First-principles data

Fe4Sb5O13 (P-1) by HISS (remark: not the ground state; doubtful) -> electron effective mass 2.84 electron masses
TaRuCoAl (Pmmm), on the lattice of TaRuCoCu by HISS -> computed band gap 0.00 eV
MoWIr4In2 (P4/mmm) by TM (remark: doubtful: it includes the strain energy of another functional's geometry) -> formation energy -0.24 eV per atom
ZrTa2Ti3Sn3 (Amm2) by PET-MAD-S 1.6 (machine-learned potential) -> volume 19.6 Å³ per atom
H2TaNbO6 (R3) by r²SCAN -> formation energy -2.10 eV per atom
ZrRuCoGe (P-43m) by GGA-PBEsol -> formation energy -0.51 eV per atom
MnRuRhGa (R3m), at 6 GPa by GGA-PBEsol -> change in volume -2.424 %
MgIr2Se6 (Cmmm) by r²SCAN -> density 7.431 g/cm³, mean distance to the nearest neighbour 2.477 Å, lattice constant a 8.159 Å, lattice constant b 8.292 Å, lattice constant c 11.66 Å, mean distance from the Se site to its 3 nearest neighbours 2.515 Å
C15H10O2 (P-1), at 2 GPa by evGW0@r²SCAN -> computed smallest direct gap 3.408 eV
MoCo2Al (Fm-3m) by GGA-PBEsol (remark: without LO-TO splitting) -> highest zone-center phonon 332 cm⁻¹
Al5Sb3Se3 (Pmm2), +2.4% uniaxial strain along [010] by SevenNet-l3i5 (machine-learned potential) -> energy relative to the unstrained cell 2.628 meV/atom, uniaxial stress, positive in tension 1.177 GPa
RbCl3 (R-3m), on the lattice of KCl3 by vdW-DF-cx -> elastic constant C11 12.99 GPa, elastic constant C12 19.95 GPa, elastic constant C13 20.26 GPa, elastic constant C33 26.67 GPa, elastic constant C44 -4.25 GPa
HfZrTa2N4 (R3m) by DFT-LDA -> density of states within about 0.2 eV of the Fermi level 0.376 states/eV per atom
ZrTiV2Pd12 (I4/mmm) by r²SCAN (remark: doubtful: it includes the strain energy of another functional's geometry) -> formation energy -0.51 eV per atom
CdHfSi2O7 (C2) by optB86b-vdW -> onset of strong absorption (10 per μm) 5.055 eV, reflectance at 589 nm 9.752 %, refractive index at 589 nm 1.908, extinction coefficient at 589 nm 0.000, refractive index at 193 nm 2.247, extinction coefficient at 193 nm 0.798
V5AuC2 (Immm) by GGA-PBEsol -> density of states within about 0.2 eV of the Fermi level 0.731 states/eV per atom